First-principles data

crystal; system; theory; remark; E_seg relative to the most stable bulk Ru site (negative = bound) [eV]
Cu diffusion along the (11-22)[1-100] symmetric tilt grain boundary in hcp Ru; -; RPBE; the same calculation in r2SCAN missed its lab check; -0.24
F diffusion along the coincidence interface between Ru (0001) and the Ti-terminated (111) face of TiN; matched at 16:13 surface cells, rotated by 13.9°, TiN strained by 0.3% and 0.3%; r2SCAN; "this method missed its lab check; an idealized interface"; -3.58
Cu diffusion along the coincidence interface of Ru(0001) with two sheets of graphene; matched at 13:16 surface cells, rotated by 13.9°, graphene strained by -1% and -1%; r²SCAN+rVV10; "the same calculation in r2SCAN missed its lab check; an idealized interface"; -1.00